Crystal, Space group, System, Functional, Remark, Result
Ni3IrSe8, -, nanosheet, HSE06 hybrid DFT, -, workfunction 5.67 eV
Cu2Ni3Sn2, Cm, -, HISS, -, computed VBM–CBM gap 0.00 eV
Ga2Y3Ge2, C2/m, -, AM05, -, average DOS within approximately ±0.4 eV of the Fermi level 0.557 states/eV per atom
HgEu, Pm-3m, "(110) face, 5.4 Å thick film", GGA-PBEsol, -, γ_surf 0.72 J/m2
SnVS4, Imma, "(110) face, 7.4 Å thick film", GGA-PBEsol, -, average DOS within approximately ±0.2 eV of the Fermi level 0.352 states/eV per atom; maximum local spin moment 1.175 μB
Fe4Pt2Pd3, C2/m, "(100) surface, 16.0 Å film", GGA-PBEsol, doubtful, spin polarization P close to the Fermi level -60.30 %
TiZr2HfN4, P3m1, "(11-20) face, 4.6 Å thick film", rev-vdW-DF2, -, average DOS within approximately ±0.2 eV of the Fermi level 0.644 states/eV per atom
RaAs2O6, P-31m, "neutral As vacancy, 27-atom cell", HISS, doubtful, computed maximum bandgap in the neighbourhood of the Fermi energy 1.690 eV
SnPb3Se3Te, P4mm, "(110) face, 15.7 Å thick film", WC, doubtful: it includes the strain energy of another functional's geometry, γ_surf 0.30 J/m2
AlY3, Pm-3m, "(111) face, 10.9 Å thick film", HSE06 hybrid DFT, -, workfunction 3.51 eV
CaKAs, P4/nmm, -, PET-OMAD-S (machine-learned potential), -, average volume per atom 32.6 Å³ per atom
L21 AlRu2Nb, -, "Li on the Nb site, 1-in-8 replacement", PET-OMAD-S (machine-learned potential), -, substitution energy E_sub 1.66 eV
Nb6FeAs2, P-62m, "(10-10) surface, 6.1 Å film", r2SCAN meta-GGA, -, workfunction 4.23 eV
AuRuIr2Ca2, C2/m, -, vdW-DF3-opt2, -, average volume per atom 18.3 Å³ per atom
KNaMg2P2, P4mm, "neutral Mg interstitial, 24-atom cell, from the pure elements", revTPSS, doubtful: it includes the strain energy of another functional's geometry, energy of formation 2.72 eV
Rh3NiGa2, P4/mmm, "(110) surface, 8.4 Å film", HSE06 hybrid DFT, -, workfunction 4.57 eV